r²SCAN predicts that La8Fe4Ti4GeAsP2N12 (Pm) has a maximum local moment m$_{max}$ of 2.82 μ_B, a saturation magnetisation μ_0M_s of 0.02 T, an absolute value of the spin polarization at E$_{F}$ of 51 % and a lowest energy among non-FM spin configurations, referenced to FM of -198 meV per magnetic atom.
r²SCAN predicts that tetragonal FeF$_{4}$ (I4$_{1}$/amd) has a net magnetic moment μ of 0.0 μB/atom.
r2SCAN+U predicts that monoclinic Mn$_{6}$CrO$_{7}$ (C2/m) has a net magnetic moment μ of 0.0 μB/atom.
r²SCAN predicts that hexagonal TiNbMn$_{3}$Fe (P6$_{3}$mc) has an average volume per atom of 14 Å3/atom.
r²SCAN predicts that hexagonal SrW$_{4}$Ge (P$\bar{6}$m2) has a net magnetic moment μ of 0.0 μB/atom.
r²SCAN predicts that Ba2LaGaS5 (Pbcm, #57) has an average volume per atom of 26 Å3/atom.
r2SCAN+rVV10 gives monoclinic Fe$_{4}$VSe$_{5}$ (P2$_{1}$/m) (remark: the magnetic order is undecided) a maximum local moment m$_{max}$ of 3.13 μ_B, a saturation magnetisation μ_0M_s of 0.00 T, an absolute value of the spin polarization at E$_{F}$ of 0.00 % and a lowest energy among non-FM spin configurations, referenced to FM of -232 meV per magnetic atom.
r²SCAN predicts that W2MnB4 (Immm) has a maximum local moment m$_{max}$ of 3.32 μ_B, a saturation magnetisation μ_0M_s of 0.00 T, an absolute value of the spin polarization at E$_{F}$ of 0.00 % and a lowest energy among non-FM spin configurations, referenced to FM of -107 meV per magnetic atom.
r²SCAN gives rhombohedral Ba$_{7}$Cu$_{3}$Nb$_{4}$O$_{21}$ (R3) a ΔH$_{f}$ of -2.7 eV per atom.
r2SCAN+U predicts that triclinic TiTaO$_{3}$ (P1) has a ΔH$_{f}$ of -2.9 eV per atom.
r2SCAN+DMFT at 600 K with a fixed double counting predicts that BaFe4As4 (Pmm2) (double counting: fixed, bands: r2scan, kelvin: 600) has a proportion of states on the magnetic ions at the poorer edge of the DMFT band gap, defined as 0 if the gap is absent or set by a broad band of 0.00 %.
r²SCAN predicts that tetragonal Ti$_{4}$VN$_{4}$(001) surface (I4/m) has an electron work function of 3.0 eV.